1. amorphous SiO2 slab with an areal density of 4.1 OH per nm², etch step (*O)3SiF + H2O(g) → (*O)2SiF(OH) + *OH (H2O breaking the Si-O back bond), reactant-state bonds at one Si centre: r(Si–F) = 1.59 Å, r(Si–O) = 1.60/1.63/1.63 Å, cell area = 1.45 nm²: ωB97M-V//r2SCAN+rVV10 with a CCSD(T) cluster correction (remark: r2SCAN+rVV10 missed its lab check on barriers; one patch of a glass that a learned potential made; one site of one small amorphous model; the reference surface relaxed to a lower form; the surface is metastable, as it has a lower form) activation barrier (from the adsorbed state) 1.61 eV, transition-state energy (relative to the separated reactants) 0.89 eV, reverse barrier 2.02 eV
2. Si(100)-(2×1), with one H on each dimer atom, reaction RuCpEt(CO)2 → Ru(C5H5)(CO)2* + Et* (opening one of the surface's Si-Si bonds; RuCpEt(CO)2 = dicarbonyl(cyclopentadienyl)(ethyl)ruthenium), 1.18 nm² cell: optB88-vdW//r2SCAN+rVV10 (remark: r2SCAN+rVV10 missed its lab check on barriers) activation barrier (from the adsorbed state) 2.08 eV, transition-state energy (relative to the separated reactants) 1.40 eV